{"compound": "8H-ZnS", "system": "niobium atom occupying a zinc lattice site (site 2 of 4), 1 in 24", "method": "r²SCAN", "lattice parameter along the a axis [Å]": 3.822, "length of lattice vector c [Å]": 24.99, "average nearest-neighbor distance at the 4-coordinate dopant site [Å]": 2.421, "relative change in mean atomic volume [%]": 0.978}
{"compound": "Y4SiPSe2", "space_group": "P2/m, no. 10", "method": "GGA-PBEsol", "K0 [GPa]": 81}